Calculations on β-AlInxGa1−xO3 (x = 0.25)/β-Ga2O3, coherently strained to (001)-oriented β-AlIn0.25Ga0.75O3 with a dielectric-dependent hybrid + spin-orbit coupling yield an electron barrier from the first layer into the second of -0.517 eV, a calculated first layer's gap of 5.75 eV and a calculated second layer's gap of 5.10 eV.